Task: estimate the PBEsol on HSE06 geometries result for substitutional ruthenium on the titanium site in tetragonal SrTiO3 (space group I4/mcm) (charge +1, spin 3/2, about C1 symmetry, nucleus: Ru with 6 O at 1.90 to 1.96 Å, part of the defect and with the most spin) (remark: not checked against measurements; some of the distortion may be the host's own).
Answer: ¹⁰¹Ru quadrupole coupling constant CQ -4.20 MHz